DFT results

formula, symmetry, functional, result
monoclinic Ca2Pt6Si, #12, PET-OMat-S (machine-learned potential), shear modulus (Hill average) 45.53 GPa; Young's modulus (Hill average) 123.3 GPa; Poisson's ratio (Hill average) 0.353; longitudinal speed of sound in a polycrystal 3.919 km/s; transverse speed of sound in a polycrystal 1.865 km/s; elastic Debye temperature 238.2 K
cubic O6RuSr2Ti, #225, HSE06, volume 11.9 Å³ per atom